Simulation summary

| formula | symmetry | method | remark | net magnetization [μB/atom] |
|---|---|---|---|---|
| rhombohedral Si3B2C6 | R-3c | HSE | - | 0.00 |
| cubic MoNb3 | Fm-3m | r²SCAN | - | 0.00 |
| rhombohedral Pt2Os6CaSrSb24 | R-3 | r²SCAN | - | 0.00 |
| MgCd3Sb4 | Pc | r²SCAN+rVV10 | - | 0.00 |
| tetragonal Be2Pt2Ca | I4/mmm | DFT-LDA | - | 0.00 |
| Sb4O4BrF3 | Pc | r²SCAN+rVV10 | - | 0.00 |
| Cu2Be13Te14 | Pm | r²SCAN+rVV10 | - | 0.00 |
| trigonal Ge2Sb2TeSe2S2 | P-3m1 | HSE06+D3 | - | 0.00 |
| La2GeTe7 | Cmm2 | vdW-DF-cx | - | 0.00 |
| cubic CdAg2Ac | Fm-3m | r²SCAN | - | 0.00 |
| rhombohedral Ag3Rb11O5 | R-3m | r²SCAN+rVV10 | - | 0.00 |
| Ni3Ge2 | P-6m2 | GGA-PBEsol | - | 0.00 |
| orthorhombic Zn5CdSe3S3 | Pmm2 | HSE | - | 0.00 |
| hexagonal LuB3O6 | P63/mmc | HSE | - | 0.00 |
| Al2SiO5 | Imm2 | r²SCAN | - | 0.00 |
| monoclinic silver dicyanamide | P21/m | r²SCAN+rVV10 | - | 0.00 |
| LiSc2O3 | Cmmm | r²SCAN | - | 0.00 |
| tetragonal Be17Ag2S18 | P-421m | r²SCAN | - | 0.00 |
| tetragonal TaCu2AgTe4 | P-42m | r²SCAN | - | 0.00 |
| Ba2AlNbO6 | Fm-3m | HSE | - | 0.00 |
| monoclinic SnPd3O8 | P2/m | r²SCAN | - | 0.00 |
| rhombohedral MnMgGe2O6 | R3 | r²SCAN+U | - | 0.00 |
| orthorhombic NiScHo | Pnma | r²SCAN | 4f moments left out | 0.00 |
| monoclinic Mo2NbHg2KTe2Se4 | Cm | r²SCAN+rVV10 | - | 0.00 |
| cubic molybdenum dihydride | Fm-3m | r²SCAN | - | 0.00 |
| As2Te2Se | P21 | r²SCAN+rVV10 | - | 0.00 |
| Sc2OSe2 | C2/m | r²SCAN+rVV10 | - | 0.00 |
| orthorhombic Nb2LaSrO3N3 | Pmc21 | HSE | - | 0.00 |
| Sr3CaB8O16 | P-1 | r²SCAN | - | 0.00 |
| monoclinic Mn4RbO8 | P21/m | r²SCAN | the magnetic order is undecided | 0.08 |
| tetragonal Mo2Nb2C3 | I4/mmm | r²SCAN | - | 0.00 |
| tetragonal Ga2AgAsS2 | P-4m2 | HSE | - | 0.00 |